Compound; Symmetry; Theory; Result
GdTbO₂Br₂; P4mm, No. 99; r2SCAN+rVV10; energy offset ΔE to the next same-spin valence band 0.04 eV
La₂ZnMnO₆; C2/m, No. 12; r2SCAN+U; energy offset ΔE to the next same-spin valence band 0.00 eV
BaCuF4; I4/mcm; r²SCAN; energy offset ΔE to the next same-spin valence band 0.00 eV
ZnUF₆; C2/m, No. 12; r2SCAN+U; "energy offset ΔE to the next same-spin valence band 0.19 eV; energy spacing ΔE between the α- and β-spin valence-band tops 2.81 eV"
KNi(SO4)2; P-3; r2SCAN+U; energy offset ΔE to the next same-spin valence band 0.16 eV
KTlFe₂Br₈; P1̄, No. 2; r2SCAN+U+rVV10; energy offset ΔE to the next same-spin valence band 0.00 eV
MnBO₃; P2₁/m, No. 11; r2SCAN+U; energy offset ΔE to the next same-spin valence band 0.00 eV
LaAcCuO₄; I4mm, No. 107; r²SCAN; energy offset ΔE to the next same-spin valence band 0.21 eV